First-principles data

- bare (0001) surface of α-Al2O3, surface Al atom (bonded to 3 O, and to Cl of the adsorbate; 0.4 Å above the adsorbate-free surface's top heavy atom) beside intact adsorbed AlMe2Cl, 0.73 nm⁻² coverage: HSE06 ΔSCF on r2SCAN+rVV10 geometries (remark: its lab check passed, but had no case like this) ΔBE(Al 2p3/2) vs. the substrate peak 0.44 eV